DFT results

Calculations on cubic perovskite KNiF3 with GGA-PBE yield a volume of 13 Å³ per atom.
Calculations on SnC (P63mc) with GGA-PBE yield a volume of 16 Å³ per atom.